Computed values

low-cristobalite SiO2 (101) facet terminated by single silanols at 4.9/nm², N atom (in C4H12NSi; bonded to 2 C and Si; accepting an H bond from O) of the adsorbed product of the step O-H* + SiMe2(NMe2)2 → O-SiMe2(NMe2)* + HNMe2, areal coverage of 0.61 per square nanometer | r2SCAN ΔSCF on r2SCAN+rVV10 geometries (remark: its lab check passed, but had no case like this; the product may have lower forms) | N 1s XPS binding energy referred to the vacuum level of the surface before adsorption and calibrated to a single measured peak: 404.57 eV
Ru(0001) with 1 ML of H in fcc sites, C atom (in C6H18N3Sn; bonded to 3 H and N; one of 6 alike) of reacted Sn(NMe2)4 (split into C6H18N3Sn (on Ru) and C2H7N (with H from the slab, with no bond to the surface)), areal coverage of 0.99 per square nanometer | r2SCAN on r2SCAN+rVV10 geometries (remark: other products may be lower; the hole is probably overscreened in this small cell; a charge-transfer final state, so the main line may lie higher) | Bader charge on C in the core-hole state, including the charge of the hole: -0.74 e | increase in the adsorbate's Bader electron population with the core hole (an overestimate of the charge transfer): 0.61
amorphous In-Ga-Zn-O (In:Ga:Zn = 2:1:1), O atom (neighbours Zn at 1.98 Å (which has 5 O), In at 2.02 Å (5 O), In at 2.15 Å (6 O); 3.02 Å from the defect) at an O vacancy (charge 0; the missing O was bonded to 2 In and 1 Ga; nearest metals Ga at 1.6 Å, In at 1.9 Å, In at 2.6 Å, Zn at 2.7 Å and Zn at 2.9 Å), smeared by 1 eV, energy axis anchored to the peak position measured for ZnO | r2SCAN with a full core hole (remark: not checked against measurements; a learned potential made the glass) | maximum cross-section σ_max of the 1st of 3 O K-edge absorption peaks: 0.71 Mb | maximum cross-section σ_max of O K-edge absorption peak 2 of 3: 0.61 Mb | photoabsorption cross-section σ at the 3rd of 3 O K-edge peaks: 0.66 Mb
CO adsorbed on Si(100)-(2×1), with one F on each dimer atom, coverage 0.85 per nm², reacted: its C on 2 Si, inserted into a surface bond, and in the surface 1 Si-Si bond opened | rev-vdW-DF2//r2SCAN+rVV10 (remark: not checked against measurements; other products may be lower) | E_ads for reactive adsorption from the gas phase (negative if exothermic): -0.40 eV
rutile ZnF2 (#136) | optB88-vdW//rev-vdW-DF2 (remark: not checked against measurements) | ΔHf(298 K) from Zn(s) and F2(g, 1 bar), harmonic approximation: -2.466 eV atom⁻¹
clean Mo(110) surface, reaction Zr(NMe2)4 → C8H23N4Zr* + H* (by C-H scission; Zr(NMe2)4 = tetrakis(dimethylamido)zirconium), 10 Pa gas pressure, 1.12 nm² cell | transition-state theory on rev-vdW-DF2//r2SCAN+rVV10 (remark: this method missed its lab check on sticking probabilities; crowded by its periodic images; with estimated vibrations) | activation energy for reaction out of the adsorbed state from the Arrhenius equation at 250 °C: 0.30 eV | log k (base 10, k in s⁻¹) for the surface reaction from the adsorbed state at 250 °C: 10.3 | log10(k_rev/s⁻¹) at 250 °C: 1.3 | log10 γ (γ = reaction probability per collision) at 250 °C: 0.0
MoPt2-type WPt2, r2SCAN-optimized geometry with lattice parameters a < b < c | r²SCAN | mean Fermi velocity vF: 6.70 ×10⁵ m/s
amorphous In-Ga-Zn-O (In:Ga:Zn = 1:3:2), Ga atom (bonded to 4 O; 3.73 Å from the defect) at interstitial H (charge +1; as a hydroxyl; nearest metals Zn at 2.4 Å, In at 2.4 Å, Zn at 2.5 Å, Zn at 2.7 Å and Zn at 2.7 Å) | r²SCAN (remark: such values missed their lab check; a learned potential made the glass) | ⁷¹Ga C_Q: 12.6 MHz | EFG asymmetry parameter η: 0.86
O vacancy with 2 added H atoms near the amorphous Al2O3/amorphous InGaZn4O7 interface, within non-crystalline Al2O3, 0.2 Å from interface no. 1 | TASK (remark: one site in one model; its depth differs with its charge; the same calculation in HSE06 missed its lab check) | (+2/0) charge transition level above the VBM of amorphous InGaZn4O7: 2.03 eV
a-Al2O3 with OH coverage of 7.2 nm⁻², Ti atom (bonded to 4 F, and to 3 O of the surface) of intact adsorbed TiF4, areal coverage of 0.90 per square nanometer | r2SCAN+rVV10 (remark: one small patch, and a learned potential made the glass; the surface is metastable, as it has a lower form; partly dissociated, with a bond stretched by over 18%; a bond of the surface opens) | shortest Ti–F bond length: 1.79 Å | d_max(Ti–F): 2.09 Å | shortest Ti–O bond length to the surface: 2.22 Å | d_max(Ti–O) to the surface: 2.34 Å | height along the surface normal, measured from the adsorbate-free slab's topmost heavy atom: 0.2 Å
reactant complex of the gas-phase reaction Ru(C2H5)Cp(CO)2 + cyclo[OSiH2OSiH2OSiH2OSiH2] → Ru(OSiH2OSiH2OSiH2OSiH2CH2CH3)Cp(CO)2, singlet; second reactant: a molecular model of a siloxane ring of four Si; surface modeled: silica | ωB97X-D3(BJ) | S − S(separated reactants) at 298 K and 1 bar: -181.3 J/(mol K) | Hirshfeld partial charge summed over the first reactant's atoms: 0.07 e
baddeleyite-type HfO2, Se-on-O substitution, charge 0, on the O site with 3 Hf at 2.04 to 2.14 Å, atom: O with 3 Hf at 2.03 to 2.29 Å, 2.8 Å from the defect | HSE06 ΔSCF on r2SCAN geometries (remark: such values missed their lab check) | O 1s BE shift referenced to the same crystallographic site in the pristine host: -0.40 eV | O 1s XPS chemical shift vs. the mean of all oxygen sites in the defect-free crystal: -0.66 eV
amorphous In-Ga-Zn oxide (In:Ga:Zn = 4:2:3), O atom (bonded to 2 In, 1 Ga and 1 Zn at 1.90 to 2.30 Å), defect-free, quenched sample 5 | LAK on r2SCAN geometries (remark: such values missed their lab check; a learned potential made the glass) | C_Q(¹⁷O): -2.22 MHz
MoSi2, step along [3-31] on the (110) surface, C11b structure, unreconstructed, one layer high, from the vicinal (2 1 -3) surface with terraces 3.4 Å wide | RPBE on rescaled PBEsol geometries (remark: the same calculation in r2SCAN+rVV10 missed its lab check) | step energy per repeat unit along the edge: 1084 meV | step line energy: 137.2 meV/Å
underdense amorphous InGaZnO4 of density 5.24 g/cm³, O atom (bonded to 3 In; 1.59 Å from the defect) at interstitial H (charge -1; as a hydroxyl; nearest metals Ga at 2.5 Å, In at 2.6 Å, In at 2.8 Å, In at 2.8 Å and In at 3.1 Å) | HSE06 on r2SCAN geometries (remark: such values missed their lab check; a learned potential made the glass; metals trap two of the electrons, and in HSE06 such forms are almost never as stable as charge +1) | C_Q(¹⁷O): 1.99 MHz
clean W(110) surface, (cyclopentadienyl)tris(dimethylamido)hafnium adsorbed on a full inhibitor layer of 1-hexyne (bound by BuCCH → C6H9* + ½ H2; 5.4 per nm²), less one molecule per cell,, 10 Pa gas pressure, 1.48 nm² cell | transition-state theory on r2SCAN+rVV10 (remark: not checked against measurements; with estimated vibrations) | log10(equilibrium coverage) of the molecularly adsorbed species at 250 °C, as a fraction of sites and with reactions neglected: -9.7